First-principles data

When substitutional F at the O site in a-InGaZnO with In:Ga:Zn = 2:1:3 (at an O site originally bonded to In at 2.05 Å, Zn at 2.16 Å, In at 2.28 Å, In at 2.29 Å, Fermi level at the conduction band minimum, against ½F2 and ½O2) is calculated with DD-PBE0 (remark: a learned potential made the glass; not checked against measurements; one site in one model; the ion has left its site, so it's more like an interstitial near a neutral vacancy), the energy required to form the defect in charge state -1 is 0.94 eV.